First-principles data

1. Ga on the As sublattice near the interface of an Al0.25Ga0.75As film pseudomorphic to GaAs(001), in GaAs, 0.9 Å from interface 1, bonded to 4 Ga atoms: HSE06 (remark: one site in one model) total spin magnetic moment (q = -1) 1 μB, shortest bond distance from the Ga atom, to a neighboring Ga, charge state -1 2.381 Å, intrinsic atomic orbital (IAO) partial charge of Ga in charge state -1 -0.28 e, max. Hirshfeld spin per atom (Ga, q = -1) 0.22 μB
2. m-ZrO2(-111) fluorinated to 18.0 F per nm², top Zr atom (originally bonded to 6 F; already out on the surface, 6.4 Å from its lattice site) carrying 4 HCOO (the surface has 4 F fewer), 1.33 nm² cell of a rebuilt version of the surface: r²SCAN+rVV10 (remark: the surface has many rebuilt forms, and lower ones may exist; the surface is metastable, as it has a lower form) Bader charge on Zr 2.81 e, Σq_Bader over the ligands -2.70 e, outward displacement Δz of the zirconium atom 0.36 Å, shortest Zr-surface bond distance, d_min 2.14 Å, number of remaining Zr–surface bonds 1
3. ZrO2-on-SiO2 dielectric stack on the (001) surface of silicon, O atom (bonded to 2 Si at 1.60 to 1.68 Å with an angle of 146°; 2.5 Å from the defect's centre; at the Si/SiO2 interface at the channel's upper face) at interstitial H (charge +1; 0.9 Å into the Si from the Si/SiO2 interface at the channel's upper face) in a stack: PBEsol ΔSCF on HSE06 geometries (remark: atoms' shifts narrowly missed their lab check; one small model of the interface; a final state kept from drawing electrons into an empty level) O 1s chemical shift relative to the same atom in the absence of the defect 0.83 eV, contribution of initial-state effects to the oxygen 1s XPS shift compared with the same atom without the defect 0.80 eV, core-hole screening contribution to the O 1s shift with respect to the same atom in the absence of the defect 0.03 eV
4. one Sr atom on free-standing monolayer 1H-MoS2 with O in place of one S of the upper face, where it lands from above: r²SCAN+rVV10 (remark: this method missed its lab check) height above the mid-plane of the sheet 3.12 Å
5. MoCl adsorbate on the silicon-terminated (110) face of Mo3Si already covered by 5.9 additional silicon atoms per square nanometer, A = 1.35 nm²: RPBE//rev-vdW-DF2 (remark: the same calculation in rev-vdW-DF2 missed its lab check on clean surfaces) E_form (ref. Mo(s), HCl(g), H2(g)) -0.30 eV, change in E_ads with respect to the pristine surface (positive = less strongly bound) 0.34 eV
6. bare β-Si3N4(10-10), etch step COF2(g) → COF (on 1 N) + F (on 1 Si) (COF2 breaking its C-F bond), 1.32 nm² cell: transition-state theory on RPBE//r²SCAN+rVV10 (remark: not checked against measurements; a higher saddle may lie on the way; a lower path may exist) log10 of the reaction rate per free site in s⁻¹ from the gas phase at 1 Torr and 250 °C -2.9, log10 of the reaction rate per free site in s⁻¹ from the gas phase at 1 Torr and 600 °C -1.1, log10 of the rate constant in s⁻¹ for reaction from the adsorbed state at 25 °C 1.4, log10 of the rate constant in s⁻¹ for reaction from the adsorbed state at 250 °C 6.3, log10 of the rate constant in s⁻¹ for reaction from the adsorbed state at 600 °C 8.9
7. Ta/Re(0001) (single adatom, B step, triangular microfacet): transition-state theory on r²SCAN+rVV10 (remark: this method missed its lab check on barriers) per-path rate constant for hopping along the foot of the step at 25 °C 980000 s⁻¹, per-path rate constant for hopping along the foot of the step at 100 °C 1.8e+07 s⁻¹, per-path rate constant for hopping along the foot of the step at 250 °C 4.9e+08 s⁻¹, per-path rate constant for hopping along the foot of the step at 400 °C 3.1e+09 s⁻¹
8. m-zirconium oxide, interstitial oxygen paired with a germanium atom occupying a zirconium lattice site (O_{i}–Ge_{Zr}), charge state +1, total spin 1/2, approximate point group C1: PBEsol on HSE06 geometries N↑ − N↓ summed over all Ge atoms 0.00 electrons, N↑ − N↓ summed over all O atoms 1.01 electrons, N↑ − N↓ summed over all Zr atoms 0.00 electrons
9. elementary step AlCl3F* → AlCl3* + F* at the Al/Ru-terminated (110) surface of RuAl: r²SCAN+rVV10//rev-vdW-DF2 (remark: this method puts whole depositions too far uphill; the slab's lower magnetic state isn't used) reaction energy with each species adsorbed separately 0.25 eV
10. an O vacancy with added 2 H near the interface of orthorhombic Hf0.5Zr0.5O2(100) on amorphous Al2O3, 0.0 Å into the amorphous Al2O3 from interface 1: HISS (remark: one site in one model; shallow levels aren't counted; the passivant doesn't stay bonded at the defect; a nearby site is lower; a lower state of another sort isn't counted; its depth differs with its charge) favored charge state at E_F = E_V of orthorhombic Hf0.5Zr0.5O2 4 e, equilibrium defect charge state for E_F at the orthorhombic Hf0.5Zr0.5O2 CBM -2 e
11. clean AlN(10-10), surface Al atom (bonded to 4 N; 0.1 Å above the adsorbate-free surface's top heavy atom) beside reacted F2 (split into 2 × F (on Al)), adsorbed at an areal density of 1.08/nm²: r²SCAN ΔSCF on r²SCAN+rVV10 geometries (remark: its lab check passed, but had no case like this; other products may be lower) Al 2p3/2 CLS relative to the substrate component 0.81 eV, initial-state part of BE(Al 2p3/2) − BE(substrate Al 2p3/2) 0.59 eV, Al 2p3/2 XPS shift due to final-state effects, measured from the substrate's own peak 0.22 eV
12. amorphous InGaZnO4 surface with an OH density of 6.9 nm⁻², reaction O-H* + O-WCl4* → (O)2WCl3* + HCl (later ligand exchange; following O-H* + WCl5 → O-WCl4* + HCl; the grafted W is bonded to one O and one OH of the surface), surface supercell of 1.16 nm²: HSE06-D3(BJ)//r²SCAN+rVV10 (remark: r2SCAN+rVV10 missed its lab check on barriers; charge probably enters the slab's conduction band, so it's sensitive to the k-mesh and method; its electronic state is in doubt; may be largely strain; one patch of a glass that a learned potential made; other bonds change too; the reference surface relaxed to a lower form; the saddle covers only part of the step; the starting fragment isn't quite the equation's) overall kinetic barrier for reaction and desorption (largest cumulative climb between any state and a later one) 1.88 eV